{"compound": "parallel-stacked 4-layer MoS2 with an AbA BcB AbA BcB sequence", "system": "atomic planes listed from the bottom, A/B/C for anions and a/b/c for cations", "method": "r2SCAN+rVV10", "interlayer gap d between layers 1 and 2 from the bottom, measured between facing atomic planes [Å]": 3.102, "interlayer gap d between layers 2 and 3 from the bottom, measured between facing atomic planes [Å]": 3.094, "interlayer gap d between layers 3 and 4 from the bottom, measured between facing atomic planes [Å]": 3.103}